* 6.25 cat.% Al-doped tetragonal ZrO2 (P42/nmc) with 1.56% compensating plus 3.12% uncompensated vacancies on the O sites, fully relaxed, single Zr30Al2O61 SQS: DFT-PBEsol (remark: the same calculation in r2SCAN+rVV10 missed its lab check) mean strain-clamped static permittivity, electronic plus ionic 42.5, ε_min^S (static, smallest principal value) 22.3, intermediate principal static dielectric constant (strain-clamped) 48.4, largest principal static ε_r at constant strain 57.0
* monoclinic (P21/c) HfO2 where Sc occupies 3.12% of the cation sites and F occupies 1.56% of the anion sites, fully relaxed, single Hf31ScO63F SQS: DFT-r2SCAN mean strain-clamped static permittivity, electronic plus ionic 17.5, ε_min^S (static, smallest principal value) 14.5, intermediate principal static dielectric constant (strain-clamped) 18.1, largest principal static ε_r at constant strain 19.7